Computed values

Within r²SCAN+rVV10, the reaction Zr-O + H2O → Zr-OH + H-O of one molecule with one Zr-O bond in a-Zr2Al2O7 (at one 2.06 Å bond picked as typical, with the attacked Zr bonded to 8 O, and the leaving O to 3 Zr at angles of 111° and 121° to the bond, with the molecule beside it, before it reacts) (remark: a learned potential made the glass; other bonds change too) is found to have a Zr–O distance (attacked atom to leaving atom) of 2.07 Å, a r(Zr_attacked–O_molecule) of 3.12 Å, a distance between the O of the molecule and the transferred H of 0.98 Å and an internuclear distance r from the migrating H to the leaving-group O of 2.28 Å.